Simulation summary

Formula & Space group & Case & Method & Remark & Result \\
\hline
zinc-blende InP & No. 216 & Be–Si defect pair ($\mathrm{Be_{In}}$–$\mathrm{Si_{In}}$), charge 0, Cs symmetry, local vibrational mode: the 5th highest of 12 found about its light atoms & r²SCAN & further local modes may be missing; the cell may be too small & fraction of the mode's kinetic energy localized on the defect's Si atom 0.58; kinetic energy distribution (KED) fraction for one phosphorus atom 2.34 Å from the defect's silicon 0.19; higher of the kinetic energy distribution (KED) fractions for the 2 phosphorus atoms 2.32 Å from the defect's silicon 0.07; mode KE fraction on one P at 2.32 Å from defect Si (lower of 2 values) 0.07; kinetic energy distribution (KED) fraction for one phosphorus atom 2.33 Å from the defect's silicon 0.03; displacement angle θ relative to ⟨111⟩ (defect Si) 13 ° \\
wurtzite GaN & - & B–N defect pair ($\mathrm{B_{Ga}}$–$\mathrm{N_{i}}$), charge +1, Cs symmetry, local vibrational mode: the 8th highest of 8, in a phonon gap & r²SCAN & - & fraction of the mode's kinetic energy localized on the defect's N atom 0.31; fraction of the mode's kinetic energy on one N atom 1.27 Å from the defect N atom 0.26; modal KE fraction (nearby Ga, higher value of 2) 0.07; squared amplitude of the normalized mass-weighted eigenvector on a nearby Ga atom (smaller value of 2 such atoms) 0.07; fraction of the mode's kinetic energy localized on the defect's B atom 0.05; fraction of the mode's kinetic energy on one N atom 1.60 Å from the defect B atom 0.04 \\
sapphire (Al$_2$O$_3$) & - & O–O defect pair ($\mathrm{O_{i}}$–$\mathrm{O_{i}}$), charge +2, C1 symmetry, local vibrational mode: the highest of 2, mainly a stretch of O-O & r²SCAN & - & fraction of the mode's kinetic energy on one O atom 1.34 Å from the defect O atom 0.50; share of the mode's kinetic energy on the defect's O with the shorter distance to its nearest O 0.48; angle of the motion from the c axis for the defect's O with the shorter distance to its nearest O 69 ° \\
HfZrO$_4$ & No. 7 & N–Sr defect pair ($\mathrm{N_{O}}$–$\mathrm{Sr_{Hf}}$), polar orthorhombic phase, Hf and Zr in alternate (001) planes, charge +2, at a 3-fold site of O, C1 symmetry, local vibrational mode: the 2nd highest of 2, an asymmetric O-N-O stretch & r²SCAN & - & fraction of the mode's kinetic energy localized on the defect's N atom 0.61; fraction of the mode's kinetic energy on one O atom 1.36 Å from the defect N atom 0.22; fraction of the mode's kinetic energy on one O atom 1.34 Å from the defect N atom 0.13 \\